| Crystal | Space group | Case | Theory | Transverse strain ε⊥ orthogonal to [11̄0] and the load under an applied tensile strain of 1% [%] | Transverse strain ε⊥ orthogonal to [11̄0] and the load under an applied tensile strain of 2.5% [%] | Transverse strain ε⊥ orthogonal to [11̄0] and the load under an applied tensile strain of 5% [%] | Transverse strain ε⊥ orthogonal to [11̄0] and the load under an applied tensile strain of 7.5% [%] | Transverse strain ε⊥ orthogonal to [11̄0] and the load under an applied tensile strain of 10% [%] | Transverse strain ε⊥ orthogonal to [11̄0] and the load under an applied tensile strain of 12.5% [%] |
|---|---|---|---|---|---|---|---|---|---|
| silicon | Fd3̄m | ordered alloy formed by replacing 1 out of every 16 Si atoms with Ge, neutral Si15Ge cell of symmetry F-43m, in tension along [111], other stresses relaxed | r²SCAN | -0.2 | -0.4 | -0.7 | -1.0 | -1.2 | -1.4 |